Q: What does transition-state theory on HSE06-D3(BJ)//r2SCAN+rVV10 give for H2 adsorbed on amorphous TiO₂ (4.1 OH per nm²) with Ru(tmm)(CO)₃ chemisorbed as O-Ru(CO)₃(tmm·H)* via H transfer from O-H* to the tmm ligand (1.46 nm² cell, gas at 10 Pa) (remark: not checked against measurements; one patch of a glass that a learned potential made)?
A: The log10 of the equilibrium site occupancy (fraction of sites) by the intact molecule at 250 °C, neglecting reactions is -8.5.

Q: What does HSE06 on r2SCAN geometries give for an O atom (bonded to 1 In and 3 Zn; 3.41 Å from the defect) at interstitial H (charge -1; as a hydroxyl; nearest metals Zn at 2.2 Å, Zn at 2.4 Å, Zn at 2.4 Å, Zn at 2.4 Å and Zn at 2.4 Å) in amorphous In-Zn oxide (In:Zn = 1:3) (remark: such values missed their lab check; a learned potential made the glass; it may ionize in a larger cell; metals trap two of the electrons, and in HSE06 such forms are almost never as stable as charge +1)?
A: The NQCC C_Q for ¹⁷O is 2.40 MHz.

Q: What does r2SCAN+rVV10 give for SiMe3(NEt2) adsorbed on Si0.5Ge0.5(100)-(2×1), with one H on each dimer atom (coverage 0.82 per nm², intact) (remark: one random arrangement of the alloy)?
A: The smallest interatomic distance between non-bonded adsorbate N and surface H atoms is 2.42 Å.

Q: What does r2SCAN+rVV10 give for an N atom (in C6H6N; bonded to H and C, and to 2 Co of the surface) of the adsorbed product of the step aniline → NHPh* + H* (aniline dissociates at a bond to H) on clean Co(0001) (coverage 1.19 per nm²) (remark: the product may have lower forms)?
A: The d_N-H is 1.02 Å, the d_N-C is 1.39 Å, the d_min(N_ads–Co_surf) is 2.01 Å, the largest N(adsorbate)–Co(surface) bond distance is 2.23 Å and the height above the topmost non-hydrogen atom of the adsorbate-free surface is 1.7 Å.

Task: estimate the r2SCAN+rVV10 result for the reaction C4H12NOSi* + H2O → C4H13NOSi + OH* at a full inhibitor layer of bis(dimethylamino)dimethylsilane (bound by SiMe2(NMe2)2 + H* → SiC4H12N* + C2H7N; 1.4 per nm²) on OH-covered Cu₂O(100) (5.6 bridging OH per nm²), a model for native Cu oxide (1.43 nm² cell) (remark: the saddle may be that of another motion).
Answer: H–O separation at the saddle point for the bond that forms 0.97 Å, O–Cu separation at the saddle point for the bond that forms 1.89 Å, dTS(O–H) of the bond cleaved in the reaction 3.24 Å, O-Cu interatomic distance at the TS geometry (shorter of two bonds broken in the reaction) 2.07 Å, oxygen–copper distance in the transition state for the longer of the two such bonds broken in the reaction 3.33 Å and lower bound on the imaginary frequency of the transition state 218 cm⁻¹

Task: estimate the ωB97X-D3(BJ) result for gaseous BiH⁻ (doublet, anion of: bismuth monohydride).
Answer: zero-point vibrational energy 0.107 eV and ωe 1720 cm⁻¹

Task: estimate the r²SCAN result for zirconium diboride [P6/mmm] (AlB2-type structure, in shear on (11-22) along [11-2-3], other stresses relaxed) (remark: not checked against measurements; in r2SCAN an instability sets in before the peak).
Answer: shear strain (engineering) at peak stress 35 %

Task: estimate the r²SCAN result for a Ga atom (bonded to 4 O; 2.43 Å from the defect) at an O vacancy holding two H (charge +2; as one H on metal and a hydroxyl; the missing O was bonded to 3 Ga; nearest metals Ga at 1.8 Å, Ga at 1.9 Å, Ga at 2.4 Å, Ga at 3.1 Å and Ga at 3.5 Å) in amorphous Ga₂O₃ (remark: such values missed their lab check; a learned potential made the glass).
Answer: ⁷¹Ga quadrupolar coupling constant C_Q -13.1 MHz and asymmetry ηQ of the quadrupole coupling tensor 0.74

Q: What does optB88-vdW//rev-vdW-DF2 give for C₂H₅* on Ru(101̄5) (remark: the same calculation in rev-vdW-DF2 missed its lab check)?
A: The E_f (vs. CH₄(g), H₂(g)) is 0.53 eV.

Q: What does DD-r2SCAN give for the (F_O + Vac_O) complex in monoclinic hafnium oxide [P2₁/c] (on the O site with 4 Hf neighbours at a mean 2.20 Å and the O site with 3 Hf neighbours at a mean 2.08 Å, net spin 0 μB at charge -1 and 1 μB at charge -2) (remark: a lower electronic state was found; such values missed their lab check)?
A: The vertical photoionization energy for electron emission from charge state -2 is 1.37 eV.

Q: What does PBE0-D3(BJ)//ωB97X-D3(BJ) give for gaseous TiF3(NMe2) (name: (dimethylamido)trifluorotitanium) (remark: not checked against measurements)?
A: The ionization energy without geometry relaxation is 9.33 eV, the adiabatic IP is 8.68 eV, the vertical first electron affinity is 0.27 eV, the adiabatic electron affinity (AEA) is 1.05 eV and the vertical detachment energy (VDE) of the anion is 1.74 eV.

Q: What does LC-ωPBE-D3(BJ)/SMD//B3LYP-D4 with no outer waters give for the aqueous equilibrium [Y(H2O)8]³⁺ + C4H4O6²⁻ ⇌ [Y(C4H4O6)(H2O)5]⁺ + 3 H2O (ligand, in any protonation state: L-tartrate) (remark: the same calculation in ωB97M-V/SMD missed its lab check; the method's mean absolute error on like measurements is 8.8 log units)?
A: The lg K for complex formation at 25 °C is 13.2.

Q: What does PBEsol (partly with r2SCAN force constants) + T-matrix and Boltzmann transport give for the Co_Al defect in α-alumina (charge -1, 3 unpaired electrons, no free-carrier scattering, averaged over directions) (remark: the same calculation in r2SCAN missed its lab check on dopants that give free carriers; the defect's scattering is probably a little low; leaves out scattering by the defect's spin or reorientation)?
A: The lattice thermal conductivity (LTC) with 1 × 10^17 defects/cm^3 at T = 300 K is 36.5 W/m-K, the phononic thermal conductivity at 300 K with 1 × 10¹⁸ defects per cubic centimeter is 36.4 W/m-K, the lattice thermal conductivity (LTC) with 1 × 10^19 defects/cm^3 at T = 300 K is 35.5 W/m-K, the lattice thermal conductivity at 300 K for a defect concentration of 1 × 10²⁰ cm⁻³ is 30.2 W/m-K and the lattice thermal conductivity at 300 K for a defect concentration of 1 × 10²¹ cm⁻³ is 18.2 W/m-K.

Task: estimate the LAK on r2SCAN geometries result for an O atom (bonded to 2 In, 1 Ga and 2 Zn; to 2 In, 1 Ga and 1 Zn without the defect; 2.43 Å from the defect) at an O vacancy (charge +2; the missing O was bonded to 1 In, 1 Ga and 2 Zn; nearest metals Zn at 2.1 Å, Zn at 2.2 Å, Ga at 2.2 Å, In at 2.3 Å and Ga at 2.9 Å) in melt-quenched amorphous InGaZnO₄ (quench rate 3 K/ps) (remark: such values missed their lab check; a learned potential made the glass).
Answer: NQCC C_Q for ¹⁷O -1.94 MHz

Q: What does ωB97M(2)//PBE0-D3(BJ) give for the gas-phase reaction HfCp2Cl2 → HfCpCl2 + Cp (remark: not checked against measurements)?
A: The enthalpy of reaction at 298 K is 403.8 kJ/mol.

Task: estimate the ωB97M-V//ωB97X-D3(BJ) result for gaseous SiCl2(AsH3) (name: (arsine)dichlorosilicon).
Answer: contribution of silicon 3p atomic orbitals to the molecular orbital holding the excess electron in the dissociated anion 72 %, contribution of chlorine 3p atomic orbitals to the molecular orbital holding the excess electron in the dissociated anion 12 %, contribution of hydrogen 1s atomic orbitals to the molecular orbital holding the excess electron in the dissociated anion 7 %, fraction of the fragmented anion's excess-electron orbital lying outside the occupied free-atom shells 5 % and r_rms of the excess-electron orbital (fragmented anion) 2.2 Å